Relaxed structures from a DFT study of the gas-phase reaction HfCpCl3 + cyclo[OSiH2OSiH2OSiH2OSiH2] → Hf(OSiH2OSiH2OSiH2OSiH2(cyclo[CHCHCHCHCH]))Cl3; second reactant: a molecular model of a siloxane ring of four Si, surface modeled: silica

They can include metastable forms and fragments. Learned potentials proposed many of the starting structures.

A free molecule (5 C, 3 Cl, 13 H, 1 Hf, 4 O and 4 Si atoms, singlet), relaxed in ωB97X-D3(BJ):
30
pbc="F F F"
Hf -0.421 -1.847 0.621
Cl -0.216 -1.66 -1.78
Cl 0.132 -1.444 2.947
Cl -2.745 -1.485 0.762
O -0.05 -3.738 0.77
Si 1.128 -4.593 1.501
H 0.786 -4.861 2.913
H 1.397 -5.839 0.754
O 2.513 -3.693 1.457
Si 3.059 -2.19 1.286
H 3.313 -1.513 2.57
H 4.256 -2.175 0.419
O 1.886 -1.3 0.457
Si 1.695 0.327 0.2
H 2.437 1.095 1.218
H 2.055 0.706 -1.174
O 0.063 0.416 0.459
Si -1.037 1.71 0.44
H -0.195 2.925 0.492
H -1.861 1.531 1.649
C -2.017 1.684 -1.157
H -2.592 0.749 -1.216
C -0.99 1.953 -2.201
H -0.307 1.194 -2.585
C -1.041 3.273 -2.531
H -0.378 3.785 -3.231
C -2.125 3.908 -1.796
H -2.392 4.965 -1.865
C -2.747 2.978 -1.019
H -3.604 3.137 -0.361

A free molecule (5 C, 3 Cl, 13 H, 1 Hf, 4 O and 4 Si atoms, singlet), relaxed in ωB97X-D3(BJ):
30
pbc="F F F"
Hf -1.324 -1.74 -0.986
Cl -1.2 -4.013 -0.447
Cl -3.622 -1.392 -0.312
Cl -1.693 -1.704 -3.313
O 0.603 -1.362 -1.038
Si 2.084 -1.085 -1.631
H 2.005 -0.169 -2.794
H 2.744 -2.357 -1.999
O 2.999 -0.358 -0.477
Si 2.932 0.237 1.03
H 2.886 1.715 0.994
H 4.112 -0.239 1.783
O 1.585 -0.271 1.82
Si 0.426 -1.39 1.934
H 0.812 -2.688 1.367
H 0.009 -1.487 3.347
O -0.959 -0.867 1.109
Si -1.81 0.493 1.653
H -3.19 0.158 2.028
H -1.062 0.949 2.85
C -1.657 1.805 0.311
H -2.352 2.614 0.6
C -1.903 1.257 -1.065
H -2.882 0.972 -1.45
C -0.73 1.271 -1.758
H -0.596 0.939 -2.789
C 0.32 1.855 -0.922
H 1.359 1.987 -1.229
C -0.213 2.209 0.272
H 0.317 2.661 1.112
